Within r2SCAN meta-GGA, Ba2Ge3Mg6 [#189] is found to have a V/N of 26.2 A^3/atom.